DFT results

an adsorbed La atom on Si-terminated LaSi₂(112) (ThSi₂ type) (without reconstruction, thermodynamically most stable termination) was studied in RPBE + transition-state theory with r2SCAN vibrations (remark: the same calculation in r2SCAN missed its lab check on pure metals' adatoms; a lower path may exist; uses lower magnetic states in which it wasn't relaxed; this ideal face wouldn't be stable in equilibrium), where its log10 of the single-defect diffusivity in the [1̄10] direction in cm² s⁻¹ at 300 °C equals -26.9, its lg(δD) for surface mass transport parallel to [1̄10], δD in cm³/s, T = 100 °C, stoichiometric crystal equals -86.2, its lg(δD) for surface mass transport parallel to [1̄10], δD in cm³/s, T = 300 °C, stoichiometric crystal equals -59.0 and its lg(δD) for surface mass transport parallel to [1̄10], δD in cm³/s, T = 400 °C, stoichiometric crystal equals -51.5. Within r2SCAN + transition-state theory with r2SCAN vibrations, Nb on Si's site paired with one Si vacancy in niobium disilicide [P6₂22] (remark: this method missed its lab check on diffusion in compounds; a lower path may exist) is found to have a log10 D_defect (cm²/s) at 300 °C, in-plane (⊥ c) of -22.5. The silicon vacancy (V_Si) in palladium monosilicide [Pnma] was studied in RPBE + transition-state theory with r2SCAN vibrations (remark: the same calculation in r2SCAN missed its lab check on diffusion in compounds), where its log10 Dd ∥ b (defect diffusivity in cm²/s, T = 300 °C) equals -9.1. Ca on Si's site paired with one Si vacancy in calcium monosilicide [Cmcm] was studied in r2SCAN + transition-state theory with r2SCAN vibrations (remark: this method missed its lab check on diffusion in compounds; a lower path may exist; uses lower magnetic states in which it wasn't relaxed), where its base-10 logarithm of the a-axis defect diffusivity in cm²/s at 300 °C equals -24.0. Sc on Si's site paired with one Si vacancy in scandium monosilicide [Cmcm] was studied in r2SCAN + transition-state theory with r2SCAN vibrations (remark: this method missed its lab check on diffusion in compounds; uses lower magnetic states in which it wasn't relaxed), where its log10 Dd ∥ b (defect diffusivity in cm²/s, T = 300 °C) equals -32.7. Within PBEsol + transition-state theory with r2SCAN vibrations, the Al adatom on Al/Mo-terminated A15 Mo3Al(100) (without reconstruction, thermodynamically most stable termination) (remark: the same calculation in r2SCAN missed its lab check on pure metals' adatoms; this ideal face wouldn't be stable in equilibrium) is found to have a log₁₀ D for surface migration of the defect along the slower of two orthogonal directions at 300 °C (D in cm²/s) of -13.2. Within r2SCAN + transition-state theory with r2SCAN vibrations, the Au vacancy on Al-terminated P21/m AuAl(001) (ideal truncation of the bulk, most favorable termination, lattice angle β = 92°) (remark: this method missed its lab check on pure metals' adatoms; its lowest form is Au vacancy plus Al on Au's site plus Au on Al's site; a lower path may exist; may depend on the cell's size; may not be converged with the cell's size; this ideal face wouldn't be stable in equilibrium) is found to have a log10 D_defect (cm²/s) at 300 °C, ⊥ [010] of -11.7. Cu on Al's site paired with one Al vacancy in CuAl [C2/m] (cell_angle_beta 125) was studied in RPBE + transition-state theory with r2SCAN vibrations (remark: the same calculation in r2SCAN missed its lab check on diffusion in compounds; its lowest form is Cu vacancy plus 2 × Cu on Al's site; a lower path may exist), where its log10 Dd ∥ b (defect diffusivity in cm²/s, T = 300 °C) equals -10.6. Within r2SCAN + transition-state theory with r2SCAN vibrations, the Rh vacancy on Rh/Si-terminated B20 RhSi(100) (ideal cut, lowest-energy termination) (remark: this method missed its lab check on pure metals' adatoms) is found to have a log₁₀ D for surface migration of the defect along the slower of two orthogonal directions at 300 °C (D in cm²/s) of -21.2, a log₁₀[δs Ds/(cm³ s⁻¹)] for surface mass transport at T = 100 °C along the slower of two perpendicular surface axes, stoichiometric bulk composition of -53.7, a log₁₀[δs Ds/(cm³ s⁻¹)] for surface mass transport at T = 300 °C along the slower of two perpendicular surface axes, stoichiometric bulk composition of -37.9 and a log₁₀[δs Ds/(cm³ s⁻¹)] for surface mass transport at T = 400 °C along the slower of two perpendicular surface axes, stoichiometric bulk composition of -33.5. A nickel interstitial (Niᵢ) in Al₃Ni [Pnma] was studied in RPBE + transition-state theory with r2SCAN vibrations (remark: the same calculation in r2SCAN missed its lab check on diffusion in compounds), where its log10 Dd ∥ b (defect diffusivity in cm²/s, T = 300 °C) equals -8.7. An aluminum interstitial (Alᵢ) in zirconium trialuminide [I4/mmm] (Al3Zr-type structure) was studied in r2SCAN + transition-state theory with r2SCAN vibrations (remark: this method missed its lab check on diffusion in compounds; a lower path may exist), where its log10(D_defect,c / cm² s⁻¹) at 300 °C equals -13.1. Within r2SCAN + transition-state theory with r2SCAN vibrations, Si vacancy in TiSi [Pnma] (remark: this method missed its lab check on diffusion in compounds; uses lower magnetic states in which it wasn't relaxed) is found to have a log10 Dd ∥ b (defect diffusivity in cm²/s, T = 300 °C) of -9.5.